First-principles data

| compound | case | functional | remark | result |
|---|---|---|---|---|
| Cl-for-Al substitution at the CSL interface of RuAl(110) and TiN(111) (Ti-terminated) | one solute atom per 1.64 nm², matched at 13:21 surface cells, rotated by 11.3°, TiN strained by 1.7% and -1.2% | GGA-PBEsol | the same calculation in r2SCAN missed its lab check; an idealized interface, with no sites tried inside the TiN; a lower, rearranged form isn't counted; the conductor would break within itself first | ΔW_sep per solute atom (Rice-Wang), solute on the RuAl fracture surface, negative for embrittlement -1.58 eV |
| an extra Co atom in hydrogenated amorphous silicon carbonitride (SiCN:H) with 39% H | mean over cells' lowest sites | DD-PBE0 on r2SCAN geometries | not checked against measurements; the glass is a bond-switching model; this method may prefer other sites; charge or spin leaves the guest in some cells; an electronic state is unsure; inside a band | (2+/3+) charge transition level above the VBM -0.53 eV |